Simulation summary

DD-PBE0 run on Cl_O in a-InGaZnO4, oxygen site, original nearest neighbors: Ga 1.83 Å, Zn 1.93 Å, Zn 1.96 Å (remark: a learned potential made the glass; not checked against measurements; one site in one model; includes a lasting rearrangement of the glass) finished: (1+/1−) transition level below the conduction band = -0.74 eV
r2SCAN run on an interstitial O2 molecule in amorphous In-Zn oxide (In:Zn = 1:5), at a site beside a void where it rests at charge -1 as a superoxide ion, with O bonded to Zn at 2.11 Å, Zn at 2.12 Å, and O bonded to Zn at 2.22 Å (remark: a learned potential made the glass; not checked against measurements, and a related check on crystals missed; one site in one model; in a larger cell the conduction band may take its electrons) finished: (1−/2−) double acceptor level below the conduction band = -0.03 eV
HISS run on O_i in a-Ga2O3, at the position where it settles into a peroxide moiety at charge 0, one O bridging Ga atoms at 1.93 and 1.96 Å, the other bridging Ga atoms at 2.03 and 2.12 Å (remark: a learned potential made the glass; not checked against measurements, and a related check on crystals missed; a single hole may be bound too weakly; one site in one model; a lower form of another sort isn't counted) finished: (0/1−) acceptor level below the conduction band = 1.55 eV, (1−/2−) double acceptor level below the conduction band = 2.78 eV, (0/1−) acceptor level above the valence band = 2.94 eV, (1−/2−) double acceptor level above the valence band = 1.71 eV
HSE06 run on Cl_O in amorphous In-Ga-Zn-O (In:Ga:Zn = 5:1:6), O site originally coordinated by Ga (1.87 Å) and three Zn (2.02, 2.10 and 2.14 Å) (remark: a learned potential made the glass; not checked against measurements; one site in one model; may include the glass's own relaxation) finished: (1+/1−) transition level below the conduction band = -0.85 eV